Computed values

formula & symmetry & method & result & measured \\
\hline
RbLiCd2Bi2 & P-3m1 & r2SCAN & V/N 31.5 Å³/atom & - \\
Rb2LiSbCl6 & No. 225 & r²SCAN+rVV10 & ¹²¹Sb quadrupole coupling constant 0.00 mm/s & - \\
Lu2NiCO2 & No. 71 & r²SCAN+rVV10 & theoretical min. direct gap 0.46 eV & - \\
ZnZrN2 & No. 156 & r²SCAN+D4 & enthalpy of formation -1.04 eV/atom & - \\
SnS2 & P-3c1 & HSE06 & theoretical min. direct gap 2.42 eV & SnS2 (CdI2 type (C6), P-3m1): smallest direct gap = 2.88 eV (direct transition, optical absorption) \\
Rb2PtS & No. 63 & HSE06 & enthalpy of formation -0.77 eV/atom & - \\
BaLaAu2Sb2 & No. 164 & PBEsol & logarithmic average phonon frequency ω_log 6.7 meV; λL (clean limit) 104 nm; ξ0 (clean limit) 291 nm; superconducting gap variation over the Fermi surface 64 %; λ × mean-squared phonon energy 37 meV² & - \\
Na2Te4O11 & No. 44 & r2SCAN & V/N 16.1 Å³/atom & - \\